Simulation summary

C3H10Mn2N2Se2 (space group Cmc21) by r²SCAN+rVV10 => number of 2p electrons per nitrogen atom in filled states 4.0, nitrogen 2p band centre (filled states only, valence band top at zero) -6.19 eV, number of 1s electrons per hydrogen atom in filled states 0.6, hydrogen 1s band centre (filled states only, valence band top at zero) -6.36 eV, number of 3d electrons per manganese atom in filled states 5.3, manganese 3d band centre (filled states only, valence band top at zero) -2.15 eV
Ba4BiAsBr2 (space group P2/m) by r²SCAN+rVV10 => number of 5p electrons per barium atom in filled states 6.0, barium 5p band centre (filled states only, valence band top at zero) -13.45 eV, number of 6s electrons per bismuth atom in filled states 1.8, bismuth 6s band centre (filled states only, valence band top at zero) -9.09 eV, number of 6p electrons per bismuth atom in filled states 5.0, bismuth 6p band centre (filled states only, valence band top at zero) -0.59 eV
Ba2SrMgIn2 (space group Pmc21) by r2SCAN => number of 5p electrons per barium atom in filled states 6.0, mean energy of the filled barium 5p states measured from the Fermi level -14.28 eV, number of 5s electrons per indium atom in filled states 1.7, mean energy of the filled indium 5s states measured from the Fermi level -5.11 eV, number of 5p electrons per indium atom in filled states 3.4, mean energy of the filled indium 5p states measured from the Fermi level -0.96 eV
C13H22N2O (space group P-1) by r²SCAN+rVV10 => number of 2p electrons per nitrogen atom in filled states 3.9, nitrogen 2p band centre (filled states only, valence band top at zero) -4.53 eV
TaNbMoFe (space group F-43m) by r2SCAN => number of 3d electrons per iron atom in filled states 6.8, mean energy of the filled iron 3d states measured from the Fermi level -2.01 eV
CaRh2In2 (space group P4/mbm) by r2SCAN => number of 4d electrons per rhodium atom in filled states 8.6, mean energy of the filled rhodium 4d states measured from the Fermi level -2.13 eV, number of 5s electrons per indium atom in filled states 1.1, mean energy of the filled indium 5s states measured from the Fermi level -6.33 eV, number of 5p electrons per indium atom in filled states 2.2, mean energy of the filled indium 5p states measured from the Fermi level -3.23 eV
Sc5S2 (space group C2/c) by r2SCAN => number of 3d electrons per scandium atom in filled states 1.9, mean energy of the filled scandium 3d states measured from the Fermi level -1.43 eV, number of 3p electrons per sulfur atom in filled states 4.7, mean energy of the filled sulfur 3p states measured from the Fermi level -5.50 eV
V3CrCo12 (space group P4/mmm) by r2SCAN => number of 3d electrons per vanadium atom in filled states 3.9, mean energy of the filled vanadium 3d states measured from the Fermi level -2.85 eV, number of 3d electrons per chromium atom in filled states 5.0, mean energy of the filled chromium 3d states measured from the Fermi level -2.95 eV, number of 3d electrons per cobalt atom in filled states 7.8, mean energy of the filled cobalt 3d states measured from the Fermi level -2.46 eV
CaScAu4 (space group P4/mmm) by r2SCAN => number of 3d electrons per scandium atom in filled states 1.9, mean energy of the filled scandium 3d states measured from the Fermi level -2.64 eV, number of 5d electrons per gold atom in filled states 9.7, mean energy of the filled gold 5d states measured from the Fermi level -4.55 eV
TiMn2As4 (space group C2/m) by r2SCAN => number of 4p electrons per arsenic atom in filled states 3.7, mean energy of the filled arsenic 4p states measured from the Fermi level -3.16 eV
MnAuZn (space group P-62m) by r2SCAN => number of 3d electrons per manganese atom in filled states 5.6, mean energy of the filled manganese 3d states measured from the Fermi level -3.25 eV, number of 5d electrons per gold atom in filled states 9.7, mean energy of the filled gold 5d states measured from the Fermi level -5.26 eV, number of 3d electrons per zinc atom in filled states 10, mean energy of the filled zinc 3d states measured from the Fermi level -7.53 eV
Ba4Pd3ThO12 (space group R-3m) by r2SCAN => number of 5f electrons per thorium atom in filled states 0.8, thorium 5f band centre (filled states only, valence band top at zero) -1.89 eV, number of 2p electrons per oxygen atom in filled states 5.0, oxygen 2p band centre (filled states only, valence band top at zero) -2.33 eV
MnIn2OsO8 (space group Cmmm) by r²SCAN+U => number of 3d electrons per manganese atom in filled states 4.9, manganese 3d band centre (filled states only, valence band top at zero) -3.46 eV, number of 5s electrons per indium atom in filled states 0.5, indium 5s band centre (filled states only, valence band top at zero) -5.88 eV, number of 5p electrons per indium atom in filled states 0.7, indium 5p band centre (filled states only, valence band top at zero) -4.34 eV
K2AuAlCl6 (space group C2) by r²SCAN+rVV10 => number of 3p electrons per potassium atom in filled states 6.0, potassium 3p band centre (filled states only, valence band top at zero) -11.93 eV, number of 5d electrons per gold atom in filled states 9.6, gold 5d band centre (filled states only, valence band top at zero) -1.48 eV, number of 3p electrons per aluminum atom in filled states 1.5, number of 3p electrons per chlorine atom in filled states 5.5
Ca5ZnPb3 (space group P63/mcm) by r2SCAN => number of 3d electrons per zinc atom in filled states 10, mean energy of the filled zinc 3d states measured from the Fermi level -7.34 eV, number of 6s electrons per lead atom in filled states 1.8, mean energy of the filled lead 6s states measured from the Fermi level -8.30 eV, number of 6p electrons per lead atom in filled states 4.0, mean energy of the filled lead 6p states measured from the Fermi level -1.33 eV
Sr2AgPtO6 (space group P21/c) by r2SCAN => number of 4d electrons per silver atom in filled states 9.3, mean energy of the filled silver 4d states measured from the Fermi level -3.62 eV, number of 5d electrons per platinum atom in filled states 7.2, mean energy of the filled platinum 5d states measured from the Fermi level -4.97 eV, number of 2p electrons per oxygen atom in filled states 5.0, mean energy of the filled oxygen 2p states measured from the Fermi level -2.68 eV